Calculated properties

compound	space group	case	method	remark	formation energy [eV]
LaRu₂Si₂	I4/mmm	neutral vacancy on the ruthenium sublattice (V(Ru)), 25-atom cell, μ_i = μ_i(pure element)	DFT-LDA	doubtful: it includes the strain energy of another functional's geometry	2.69